Calculated properties

[one-shot HSE06 on r²SCAN+rVV10 orbitals and geometries] freestanding (210)-oriented antipolar Pbca ZrO2 thin film with a thickness of 8 cation layers, indexed on a 10.1 × 5.3 × 5.1 Å cell, bare (remark: not checked against measurements; the k-mesh can miss a band edge): electron affinity (from the bulk band edge, mean of both faces) = 1.43 eV
[one-shot HSE06 on r²SCAN+rVV10 orbitals and geometries] a free-standing (001) film of 6 cation layers cut from polar orthorhombic (Pca21) HfO2, polar axis c, 1×2 cell, with 1 × (F⁻ added on the positive face and O replaced by F on the negative face) per 52 Å² cell (remark: not checked against measurements; the k-mesh can miss a band edge): electron affinity (from the bulk band edge, polarization's positive face) = 2.78 eV, electron affinity (from the bulk band edge, polarization's negative face) = 3.03 eV